## Ho2NiSi3 (space group Fmmm)
r2SCAN meta-GGA results
bulk elastic modulus: 115 GPa

## SbSiTe3 (space group R-3), neutral Te vacancy
r2SCAN+rVV10 results
change in total cell magnetization due to one vacancy: 0.00 Bohr magnetons

## BiInTe (space group Pnma), temperature: 500, phases: crystal
r2SCAN+rVV10 results
volume of the crystal at 500 K from ab initio molecular dynamics: 35.06 Å³ per atom

## rhombohedral Fe4CoGa2 (0001) surface (space group R-3m, No. 166)
r2SCAN meta-GGA results
work function: 4.42 eV

## ilmenite magnesium metastannate
r2SCAN+rVV10 results
mass density: 5.67 g cm⁻³
signed distance to the hull of all other phases (positive above): 5 meV per atom
E_coh: 5.14 eV atom⁻¹

## rhombohedral K2Ta15O32 (space group R-3, No. 148)
r2SCAN meta-GGA results
site magnetic moment (max.): 0.06 Bohr magnetons
spontaneous magnetization: 0.02 T
Fermi-level spin polarization magnitude: 99 %
energy of the lowest non-ferromagnetic order relative to the ferromagnetic state: 9 meV per magnetic atom

## La11Ni4In9 (space group Cmmm)
r2SCAN meta-GGA results
bulk elastic modulus: 54 GPa

## tetragonal Cu2MgSnTe4 (space group I-42m, No. 121)
r2SCAN+rVV10 results
mass density: 5.48 g cm⁻³
signed distance to the hull of all other phases (positive above): 28 meV per atom
E_coh: 3.28 eV atom⁻¹

## c-indium(III) oxide, nitrogen interstitial (N_i)
the study of a defect in DD-RSH-CAM (with r2SCAN's lattice and size correction) results
E_C − E_D (DD-RSH-CAM): 0.56 eV
depth of the deepest CTL from the closest band edge (DD-RSH-CAM functional): 1.78 eV

## MnP-type palladium monogermanide (011) surface
r2SCAN meta-GGA results
γ_surf: 1.00 J/m²

## orthorhombic hafnium pentatelluride (space group Cmcm, No. 63)
r2SCAN meta-GGA results
net spin moment: 0.00 Bohr magnetons per atom

## tetragonal GdZnSn2 (space group P4/nmm, No. 129)
r2SCAN meta-GGA results
site magnetic moment (max.): 7.16 Bohr magnetons
spontaneous magnetization: 0.00 T
Fermi-level spin polarization magnitude: 0.00 %
energy of the lowest non-ferromagnetic order relative to the ferromagnetic state: -10 meV per magnetic atom